Computed values

NbI3 [P63/mcm, No. 193]; r2SCAN (remark: the magnetic order is undecided); net magnetic moment μ: 0.00 μB/atom
K2V5O10 [C2/m, No. 12]; r2SCAN+U; net magnetic moment μ: 0.41 μB/atom
Au2Sn4P3 [R-3m, No. 166]; r2SCAN; net magnetic moment μ: 0.00 μB/atom
GdLuS3 [Pnma]; r2SCAN (remark: the magnetic order is undecided); net magnetic moment μ: 0.00 μB/atom
BaAs2P [C2/m, No. 12]; r2SCAN+rVV10; net magnetic moment μ: 0.00 μB/atom
AlVN2 [R-3m, No. 166]; r2SCAN; net magnetic moment μ: 0.00 μB/atom
Ba2(SeO3)(SeO4) [Pm, No. 6]; r2SCANh; net magnetic moment μ: 0.00 μB/atom
BaFeGe2O6 [C2/c]; r2SCAN+U; net magnetic moment μ: 0.00 μB/atom
TiMoOs2 [Fm-3m, No. 225]; r2SCAN; net magnetic moment μ: 0.00 μB/atom
TiTc2O6 [C2/m, No. 12]; r2SCAN; net magnetic moment μ: 0.00 μB/atom
Cs3AuF4 [Pm-3m, No. 221]; r2SCAN; net magnetic moment μ: 0.00 μB/atom
K6AsI3 [R3, No. 146]; PBE; net magnetic moment μ: 0.00 μB/atom
Al3O3(PO4) [R3m, No. 160]; r2SCAN; net magnetic moment μ: 0.00 μB/atom
Ta4Os4Rh [I4/mmm, No. 139]; PBE; net magnetic moment μ: 0.00 μB/atom
Rb2NbF6 [P-3m1, No. 164]; PBE; net magnetic moment μ: 0.00 μB/atom
V2Mo3C5 [P63/mmc, No. 194]; PBE; net magnetic moment μ: 0.00 μB/atom
Sr2Lu2S5 [Cm, No. 8]; r2SCAN+rVV10; net magnetic moment μ: 0.00 μB/atom
RbMn2CuAs2 [I4/mmm, No. 139]; r2SCAN; net magnetic moment μ: 0.00 μB/atom
ZrPd2Zn [Fm-3m, No. 225]; PBE; net magnetic moment μ: 0.00 μB/atom
Mg2In2O5 [Cmcm]; r2SCAN; net magnetic moment μ: 0.00 μB/atom
Be8BC3H [P4mm, No. 99]; r2SCAN; net magnetic moment μ: 0.00 μB/atom
LiMg2Rh [Fm-3m, No. 225]; r2SCAN; net magnetic moment μ: 0.00 μB/atom
SrS2O7 [Pmn21, No. 31]; r2SCAN+rVV10; net magnetic moment μ: 0.00 μB/atom
K2MgF4 [I4/mmm]; r2SCAN+rVV10; net magnetic moment μ: 0.00 μB/atom